We ran r2SCAN+rVV10 on an unsupported 6-cation-layer (001) slab cleaved from ferroelectric o-Hf₀.₅Zr₀.₅O₂ (Pca21) (polar axis c, Hf and Zr in alternate planes, with 1 × (O²⁻ added on the positive face and O²⁻ taken off on the negative face) per 26 Å² cell, faces named by its polarization as cut) (remark: not checked against measurements; the film left that phase as it relaxed, and what it became depends on the search) and found that its excess stress per face along the cell's 5.04 Å edge (positive if tensile) is 0.97 N/m, its excess stress per face perpendicular to the cell's 5.04 Å edge (positive if tensile) is 4.56 N/m and its magnitude of the shear excess stress per face along the cell's 5.04 Å edge is 5.53 N/m.